Task: estimate the HISS result for neutral Mn on the Sr site (site 3 of 3) in Sr3Mn2FeO9 (P3m1, No. 156) (45-site supercell).
Answer: net spin moment of the cell 17 μB and largest spin moment on one atom 4.009 μB